Crystal  Space group  Method  Density of states N(E) averaged over approximately EF ± 0.2 eV [states/eV per atom]
Y5SbBi4  I4/m  WC  0.156